Computed values

[RPBE//r2SCAN+rVV10] otherwise hydrogen-terminated Si(110) surface, reaction NH3(g) → NH2* + H* (dissociative adsorption) at two top atoms that surface each other across a trough (bare Si and bare Si), 1.25 nm² cell (remark: not checked against measurements): adsorption energy before reaction (negative if bound) = -1.17 eV, reaction energy (from the separated reactants to the product) = -1.96 eV
[RPBE//r2SCAN+rVV10] amorphous SiO₂ surface bearing 4.1 OH per square nanometer, etch step (*O)SiF3 + CF4(g) → *OCF3 + SiF4(g) (CF4 breaking the last Si-O back bond; once the site has reacted with 2 HF), at the Si that starts bonded to F at 1.56, F at 1.57, F at 1.57 and O at 1.60 Å, whose 1.60 Å bond breaks, 1.45 nm² cell (remark: not checked against measurements; one patch of a glass that a learned potential made; one site of one small amorphous model; the surface is metastable, as it has a lower form): adsorption energy before reaction (negative if bound) = 0.26 eV, reaction energy (from the separated reactants to the separated products) = -0.06 eV, reaction energy (from the separated reactants to the separated products, at the best site found) = -0.14 eV, reaction energy (from the separated reactants to the adsorbed products, before desorption) = 0.26 eV